DFT results

Task: estimate the RPBE on rescaled r²SCAN geometries result for a free-standing 2.94 nm thick (110) film of molybdenum disilicide (space group #139) (13 atomic planes, ordered array of 5.6 H adatoms per nm² on the upper surface, at 300 K, current flow in the [1-10] direction) (remark: not checked against measurements).
Answer: Sharvin conductance per unit width with E<sub>F</sub> shifted by -0.2 eV 8.69 G₀/nm, Sharvin conductance per unit width with E<sub>F</sub> shifted by -0.1 eV 7.86 G₀/nm, Sharvin conductance per unit width with E<sub>F</sub> shifted by +0.1 eV 8.98 G₀/nm and Sharvin conductance per unit width with E<sub>F</sub> shifted by +0.2 eV 8.55 G₀/nm

Q: What does LAK on r²SCAN geometries give for V-doped 3C-SiC (F-43m, 7.6×10²⁰ cm⁻³, 1.56% of Si sites substituted) (without spin-orbit coupling, r2SCAN cell size and shape kept as before doping, periodically spaced neutral dopants, local point group -42m) (remark: not checked against measurements; another form is close in energy, and other methods may prefer it)?
A: The spin magnetic moment per dopant atom is 1 μB, the on-site magnetic moment of vanadium is 0.99 μB and the magnetic moment on the neighbours of V is -0.09 μB.

Q: What does DFT-HSE06 give for P on Si's site next to interstitial H in ZrSiO4 (space group I41/amd) (charge -1, spin 1/2, about C1 symmetry, nucleus: H with 1 P at 1.38 Å, part of the defect, 5.06 Å from the atom with the most spin) (remark: this charge is never the stable one)?
A: The isotropic component of the ¹H hyperfine tensor is 0.55 MHz, the axial component b of the ¹H hyperfine tensor (with A∥ = a + 2b) is 0.70 MHz and the local spin population from Voronoi analysis is 0.002 electrons.

Task: estimate the r²SCAN on HSE06 geometries result for Tc on Al's site in α-Al2O3 (space group R-3c) (charge +3, spin 1/2, about C1 symmetry, nucleus: O with 3 Al at 1.91 to 2.12 Å and 1 Tc at 1.95 Å, 1.95 Å from the atom with the most spin) (remark: in a test radical the isotropic part was over 25% off the all-electron value).
Answer: ¹⁷O Fermi contact term -1.56 MHz and A<sub>dip</sub>(¹⁷O) (A∥ = A<sub>iso</sub> + 2A_dip) -5.12 MHz

Q: What does DFT-r2SCAN give for O interstitial near the amorphous HfO<sub>2</sub>/amorphous InGaZn<sub>4</sub>O<sub>7</sub> interface (0.3 Å into amorphous HfO<sub>2</sub> from interface 2, bonded to 1 O at charge +2 and to 1 Hf + 1 In + 1 Zn at charge -2) (remark: one site in one model; includes a wider rearrangement of the stack; the defect moves or rebonds away from this site; not converged with the cell's size; the same calculation in HSE06 missed its lab check)?
A: The ε(0/-2) − E<sub>VBM</sub>, a-InGaZn<sub>4</sub>O<sub>7</sub> is 1.08 eV.

Q: What does HSE06 on r²SCAN geometries give for an O atom (bonded to 3 Ga; 2.80 Å from the defect) at an O vacancy (charge 0; the missing O was bonded to 3 Ga; nearest metals Ga at 1.5 Å, Ga at 1.7 Å, Ga at 1.9 Å, Ga at 3.6 Å and Ga at 3.6 Å) in amorphous In-Ga oxide (In:Ga = 1:5) (remark: such values missed their lab check; a learned potential made the glass)?
A: The ¹⁷O QCC (C_Q) is 5.87 MHz.

Task: estimate the DFT-HSE06 result for a complex of substitutional Mg on the Al site and substitutional B on the Al site in wurtzite aluminum nitride (space group #186) (charge 0, spin 1/2, about Cs symmetry, nucleus: N with 1 B at 1.47 Å, 2 Al at 1.90 to 1.91 Å and 1 Mg at 2.12 Å, 3.26 Å from the atom with the most spin) (remark: the sign means little, as η is near 1).
Answer: ¹⁴N nuclear quadrupole coupling constant 1.01 MHz and quadrupolar asymmetry parameter η<sub>Q</sub> 0.95

Task: estimate the optB88-vdW//rev-vdW-DF2 result for RuOF4* dissociation to RuF4* + O* on Si/Ru(0001) with 11.8 Si atoms/nm² (cell cross-section 1.02 nm^2) (remark: the same calculation in rev-vdW-DF2 missed its lab check on clean surfaces' barriers; the layer has a lower arrangement that the search missed; the surface itself rearranges; no saddle was found on the path; further bonds break past the saddle).
Answer: maximum energy along the proposed reaction path, relative to the gas-phase reactant -7.01 eV and E<sub>top</sub> − E<sub>top</sub>(clean surface) for the proposed reaction path, both vs. gas phase -2.37 eV